r²SCAN run on intermetallic V2Pd3Au3 in Fmmm (remark: doubtful: the cell and its end members may not have kept one structure) finished: energy of mixing from VPd3 and VAu3 in the Pm-3m structure = -47.12 meV/atom
HSEsol run on intermetallic V2PdAu5 in I4/mmm (remark: doubtful: it includes the strain energy of another functional's geometry) finished: energy of mixing from VPd3 and VAu3 in the Pm-3m structure = -11.10 meV/atom